Simulation summary

Task: estimate the rev-vdW-DF2 result for adsorbed Rh(PF3)2 on Rh(111) (remark: this method missed its lab check).
Answer: energy of formation from Rh(s), HF(g), PH3(g) and H2(g) -4.75 eV

Task: estimate the B3LYP-D4/C-PCM result for the splitting of the Si–O linkage of Si(NHSiH3)2(OH)-OSiH3 (a molecular model of silicon oxynitride) by the HF2⁻ anion in aqueous media (3 further explicit waters, etchant at 1 mol/L, associative path) (remark: this method missed its lab check).
Answer: Gibbs energy change at 25 °C on going from the structure at the foot of the ωB97M-V barrier to the one at its top 69.9 kJ/mol